Simulation summary

As4 O7 S1 (space group P1̄, No. 2), at 1.5 GPa by rev-vdW-DF2 (remark: doubtful) => direction-averaged hole mass mh (harmonic mean) 1.290 m_0
Cd1 Mg2 S5 Sn2 (space group R3m, No. 160) by PBEsol => direction-averaged hole mass mh (harmonic mean) 0.446 m_0